Calculated properties

- LaTi$_{2}$Ir$_{2}$ (space group I4/mmm): r2SCAN meta-GGA mean density of states in a window of roughly ±0.4 eV centred on E$_{F}$ 0.871 states/eV per atom
- WPt$_{3}$ (space group P6$_{3}$/mmc), Mo atom occupying a W lattice site ($\mathrm{Mo_{W}}$), substitution level 1/6: DFT (PBEsol) mean density of states in a window of roughly ±0.4 eV centred on E$_{F}$ 0.643 states/eV per atom
- Ni$_{5}$ZnP (space group P4/mmm), Te atom occupying a P lattice site ($\mathrm{Te_{P}}$), substitution level 1/4: DFT (PBEsol) mean density of states in a window of roughly ±0.4 eV centred on E$_{F}$ 0.927 states/eV per atom
- NbTi$_{2}$Si$_{2}$C$_{5}$ (space group P3m1), N atom occupying a C lattice site ($\mathrm{N_{C}}$) (next to 3 Si and 1 Ti), substitution level 1/15: DFT (PBEsol) mean density of states in a window of roughly ±0.4 eV centred on E$_{F}$ 0.346 states/eV per atom
- Ag7Al (space group Fm-3m): BEEF-vdW (remark: doubtful) mean density of states in a window of roughly ±0.4 eV centred on E$_{F}$ 0.246 states/eV per atom
- CsCl-type uranium arsenide, Si atom occupying an As lattice site ($\mathrm{Si_{As}}$), substitution level 1/16: DFT-LDA mean density of states in a window of roughly ±0.4 eV centred on E$_{F}$ 2.544 states/eV per atom, spin polarisation near the Fermi level 65.50 %, net spin magnetic moment per cell 36.46 Bohr magnetons, largest atomic spin magnetic moment 1.904 Bohr magnetons
- AgCu (space group R-3m), Ir substituting for Cu, 1 in 16: r2SCAN meta-GGA mean density of states in a window of roughly ±0.4 eV centred on E$_{F}$ 0.289 states/eV per atom
- D022 TaPd$_{3}$, Sc atom occupying a Ta lattice site ($\mathrm{Sc_{Ta}}$), 20% Sc doping: HSE12s mean density of states in a window of roughly ±0.4 eV centred on E$_{F}$ 0.289 states/eV per atom
- lanthanum aluminum germanide (space group P6$_{3}$/mmc), Sr atom occupying a La lattice site ($\mathrm{Sr_{La}}$) (site 1 of 2), substitution level 1/12: r2SCAN+SOC mean density of states in a window of roughly ±0.4 eV centred on E$_{F}$ 0.344 states/eV per atom
- Hf$_{2}$NiAsP (space group P6$_{3}$/mmc): optB88-vdW mean density of states in a window of roughly ±0.4 eV centred on E$_{F}$ 0.271 states/eV per atom
- Fe$_{13}$Co$_{3}$ (space group P4/mmm): r2SCAN meta-GGA mean density of states in a window of roughly ±0.4 eV centred on E$_{F}$ 0.557 states/eV per atom, spin polarisation near the Fermi level -49.22 %, Hill-averaged shear modulus G$_{H}$ 93.41 GPa, Young's modulus E in the Hill approximation 241.5 GPa, single-crystal elastic constant C11 278.5 GPa, single-crystal elastic constant C12 152.2 GPa
- Ti$_{3}$PtC$_{2}$ (space group P6$_{3}$/mmc), B atom occupying a C lattice site ($\mathrm{B_{C}}$), substitution level 1/16: TM mean density of states in a window of roughly ±0.4 eV centred on E$_{F}$ 0.544 states/eV per atom
- Pt$_{5}$Al (space group C2/m), Cu atom occupying a Pt lattice site ($\mathrm{Cu_{Pt}}$) (site 2 of 3), substitution level 1/30: r2SCAN meta-GGA mean density of states in a window of roughly ±0.4 eV centred on E$_{F}$ 0.718 states/eV per atom
- Y$_{3}$Cu$_{2}$Al (space group P4/mmm), neutral Y monovacancy ($\mathrm{V_{Y}}$) (14-fold site), 24 atoms/cell: HSE06 hybrid DFT mean density of states in a window of roughly ±0.4 eV centred on E$_{F}$ 0.504 states/eV per atom
- La$_{2}$Cu$_{3}$Si (space group P6$_{3}$/mmc): DFT (PBEsol) mean density of states in a window of roughly ±0.4 eV centred on E$_{F}$ 0.430 states/eV per atom
- Sn$_{2}$AsTe (space group P-3m1), Se atom occupying a Te lattice site ($\mathrm{Se_{Te}}$) (site 2 of 2), substitution level 1/9: rev-vdW-DF2 mean density of states in a window of roughly ±0.4 eV centred on E$_{F}$ 0.463 states/eV per atom
- PuGa3 (space group P63/mmc): DFT (PBEsol) (remark: not the ground state) mean density of states in a window of roughly ±0.4 eV centred on E$_{F}$ 1.795 states/eV per atom, spin polarisation near the Fermi level 75.73 %, largest atomic spin magnetic moment 4.817 Bohr magnetons
- SrMo$_{6}$PS$_{7}$ (space group R-3), well-separated dopants: HSE06 hybrid DFT mean density of states in a window of roughly ±0.4 eV centred on E$_{F}$ 0.317 states/eV per atom
- SrNiCuGa (space group R3m): MS-B86bl mean density of states in a window of roughly ±0.4 eV centred on E$_{F}$ 0.524 states/eV per atom
- SrAg$_{5}$Se$_{4}$ (space group Immm), neutral Ag monovacancy ($\mathrm{V_{Ag}}$) (4-fold site), 30 atoms/cell: DFT (PBEsol) mean density of states in a window of roughly ±0.4 eV centred on E$_{F}$ 0.428 states/eV per atom
- Sc$_{3}$Ir$_{2}$Cu (space group P4/mmm), neutral antisite Ir on the Sc sublattice ($\mathrm{Ir_{Sc}}$) (14-fold site), 24 atoms/cell: DFT (PBEsol) mean density of states in a window of roughly ±0.4 eV centred on E$_{F}$ 0.483 states/eV per atom
- zirconium disilicide (space group C2/c), Mn atom occupying a Zr lattice site ($\mathrm{Mn_{Zr}}$), substitution level 1/10: HSE06 hybrid DFT mean density of states in a window of roughly ±0.4 eV centred on E$_{F}$ 0.175 states/eV per atom, spin polarisation near the Fermi level 4.78 %, net spin magnetic moment per cell 4.312 Bohr magnetons, largest atomic spin magnetic moment 4.087 Bohr magnetons
- Mg$_{10}$NiRh$_{11}$P$_{2}$ (space group Cm): r2SCAN meta-GGA mean density of states in a window of roughly ±0.4 eV centred on E$_{F}$ 0.315 states/eV per atom
- Zr5Rh2Pt (space group Fmmm), neutral Pt-on-Zr antisite (15-fold site), 32-atom cell: r2SCAN+SOC mean density of states in a window of roughly ±0.4 eV centred on E$_{F}$ 0.923 states/eV per atom
- Ba$_{3}$NbFe$_{2}$O$_{9}$ (space group P-3m1): HSE06 hybrid DFT mean density of states in a window of roughly ±0.4 eV centred on E$_{F}$ 0.096 states/eV per atom, spin polarisation near the Fermi level 100 %, largest atomic spin magnetic moment 3.981 Bohr magnetons
- Zr4CuC2 (space group Cmcm): rev-vdW-DF2 mean density of states in a window of roughly ±0.4 eV centred on E$_{F}$ 0.635 states/eV per atom
- GeSi$_{8}$C (space group R3m), Pb atom occupying a Si lattice site ($\mathrm{Pb_{Si}}$) (site 1 of 8), substitution level 1/32: DFT (PBEsol) mean density of states in a window of roughly ±0.4 eV centred on E$_{F}$ 0.117 states/eV per atom
- K$_{3}$ZnF$_{6}$ (space group I4/m), Sr atom occupying a K lattice site ($\mathrm{Sr_{K}}$) (8-fold site), substitution level 1/9: DFT (PBEsol) mean density of states in a window of roughly ±0.4 eV centred on E$_{F}$ 0.544 states/eV per atom
- La2Ni4GeSi3 (space group P-4m2), neutral La vacancy, 30-atom cell: HSE06 hybrid DFT mean density of states in a window of roughly ±0.4 eV centred on E$_{F}$ 0.432 states/eV per atom
- La3ScZn4 (space group P4/mmm): DFT (PBEsol) mean density of states in a window of roughly ±0.4 eV centred on E$_{F}$ 0.984 states/eV per atom
- BaAgZn$_{2}$ (space group R3m), neutral Zn monovacancy ($\mathrm{V_{Zn}}$) (site 1 of 2), 32 atoms/cell: DFT (PBEsol) mean density of states in a window of roughly ±0.4 eV centred on E$_{F}$ 0.602 states/eV per atom
- LaYPd$_{5}$Ga$_{2}$ (space group P4/mmm), Si atom occupying a Ga lattice site ($\mathrm{Si_{Ga}}$), substitution level 1/8: r2SCAN meta-GGA mean density of states in a window of roughly ±0.4 eV centred on E$_{F}$ 0.461 states/eV per atom